First-principles data

| formula | symmetry | system | functional | remark | result |
|---|---|---|---|---|---|
| CsCl-type RhSm | - | neutral V_Rh, 32-atom cell | PBEsol+DMFT | - | largest lasting moment of a d shell in the paramagnet 0.086 μB; largest instantaneous moment of a d shell 1.208 μB |
| Nb2Ba2O7 | P2_1, No. 4 | Cs_Ba (12-fold site), 1 in 8 | DFT (r2SCAN) | doubtful | change in volume per atom 4.107 % |
| YB6 | Pm-3m, No. 221 | Sn_Y, 1 in 8 | hybrid DFT (HSE06) | - | density of states within about 0.4 eV of the Fermi level 0.111 states/eV per atom |
| Ga3NiY3Si2 | P-62m, No. 189 | - | PET-OMat-S (machine-learned potential) | without LO-TO splitting | highest zone-center phonon 304 cm⁻¹ |
| hexagonal WSi2 | P6222 | Ru substituting for Si, 16.7% Ru | DFT (r2SCAN) | - | lattice constant a 4.648 Å; lattice constant c 6.591 Å; mean distance from the doped site to its 10 nearest neighbours 2.652 Å; change in volume per atom 2.889 % |
| VMnRbBr6 | P312, No. 149 | neutral native vanadium interstitial, 27-atom cell, from the pure elements | DFT-PBEsol | - | formation energy -0.24 eV |
| Ni2RuW2Si4 | P3m1, No. 156 | - | hybrid DFT (HSE06) | doubtful: it includes the strain energy of another functional's geometry | formation energy -0.08 eV per atom |
| Ga2InCdAu7 | C2, No. 5 | - | hybrid DFT (HSE06) | - | density of states within about 0.4 eV of the Fermi level 0.257 states/eV per atom |
| Zn2CdMg2Se5 | I-4m2, No. 119 | (100) slab, 4.1 Å film | HISS | - | calculated smallest direct gap 3.573 eV |
| In2Si2O7 | C2/m | V substituting for In, 1 in 6 | vdW-DF | doubtful | calculated widest gap near the Fermi level 2.186 eV |
| Pd2MgSr | R-3m, No. 166 | (11-20) slab, 9.0 Å film | HSE03 | - | calculated band gap 0.00 eV |
| RhMo5Nb6 | Immm, No. 71 | (001) slab, 6.8 Å film | DFT (r2SCAN) | - | mean distance to the nearest neighbour 2.721 Å; distance between the film's outermost nuclei 4.445 Å; shortest distance between two atoms 2.694 Å |
| GaPtMg2O6 | R3, No. 146 | - | vdW-DF3-opt2 | - | density of states within about 0.4 eV of the Fermi level 0.440 states/eV per atom |
| Ni2MnFe | P4/mmm | - | DFT (LDA) | doubtful: the cell and its end members may not have kept one structure | energy of mixing from NiFe and NiMn in the P4/mmm structure -41.96 meV/atom |
| NiRhP | P4/nmm, No. 129 | (100) slab, 8.7 Å film | DFT-PBEsol | - | surface energy 2.02 J/m² |
| ordered Hf0.75Ti0.25O2 | P-43m, No. 215 | - | PBEsol+DMFT | - | largest lasting moment of a d shell in the paramagnet 0.017 μB; largest instantaneous moment of a d shell 1.178 μB |
| WO3 | P-42_1m, No. 113 | Re_W, 1 in 8 | r2SCAN+rVV10 | doubtful: the cell isn't fully relaxed | net spin moment of the cell 0.333 μB; largest spin moment on one atom 0.059 μB |
| Sn2CdPbS4 | Pm, No. 6 | - | rVV10 | without LO-TO splitting | highest zone-center phonon 266 cm⁻¹ |
| CrFrSe2 | R3m, No. 160 | As_Se (site 1 of 2), 1 in 14 | DFT-PBEsol | - | calculated widest gap near the Fermi level 0.449 eV; calculated gap between filled and empty levels 0.094 eV |
| In6Co4Ca | I-42m, No. 121 | (001) slab, 9.5 Å film | hybrid DFT (HSE06) | doubtful | spin polarisation near the Fermi level 18.59 % |
| Al2MgO4 | I4_1/amd, No. 141 | - | RS-DDH | - | calculated widest gap near the Fermi level 8.649 eV; calculated gap between filled and empty levels 8.649 eV |
| Cd3MgSeTe3 | Pm, No. 6 | - | PET-OMAD-S+D3(BJ) (machine-learned potential) | - | shear modulus (Hill average) 11.93 GPa; Young's modulus (Hill average) 32.88 GPa; highest zone-centre vibration of the computed cell 285.6 cm⁻¹; energy of mixing from Cd4SeTe3 and Mg4SeTe3 in the Amm2 structure 2.376 meV/atom; Poisson's ratio (Hill average) 0.378; longitudinal speed of sound in a polycrystal 3.328 km/s |
| In8Te3Se4S | Pm, No. 6 | neutral O_i, 32-atom cell | PBEsol0+SOC | - | calculated widest gap near the Fermi level 1.648 eV; calculated gap between filled and empty levels 1.648 eV |
| ordered GeS0.5Se0.5 | Pmc2_1, No. 26 | two-dimensional structure, 3 layers | rev-vdW-DF2 | doubtful | electron affinity 3.98 eV |
| GaAuPt6 | P4/mmm, No. 123 | neutral V_Ga, 32-atom cell | DFT (r2SCAN) | - | density of states within about 0.4 eV of the Fermi level 0.850 states/eV per atom |
| CuNi2Sb | - | (110)-oriented film, about 10 Å thick | hybrid DFT (HSE06) | - | work function 4.70 eV |
| ZnCaO2 | P3_121, No. 152 | - | DFT (r2SCAN) | - | electron effective mass 0.40 electron masses |
| AlCd2AgS4 | I-42m, No. 121 | - | hybrid DFT (HSE06) | - | volume 23.4 Å³ per atom |
| MgSiO3 post-perovskite | - | (110) slab, 7.7 Å film | r2SCAN+rVV10 | - | ionization energy 6.33 eV |
| C40 TaGe2 | P6422 | (0001) surface, 11.2 Å film | PET-OMat-S (machine-learned potential) | - | surface energy 1.48 J/m² |
| MgFe2 | P63/mmc | neutral Fe vacancy (site 2 of 2), 36-atom cell | SCAN+rVV10 | - | density of states within about 0.4 eV of the Fermi level 0.785 states/eV per atom; spin polarisation near the Fermi level -52.23 %; net spin moment of the cell 58.79 μB; largest spin moment on one atom 2.825 μB |
| Pd2ZrBaSb2 | P-3m1, No. 164 | (11-20) slab, 4.6 Å film | DFT-PBEsol | - | surface energy 1.00 J/m² |